- Cd6S4SeTe (Cm): DFT-LDA (remark: doubtful: the gap is so narrow that the bands may be inverted) hole mass (harmonic mean over directions) 0.175 m_e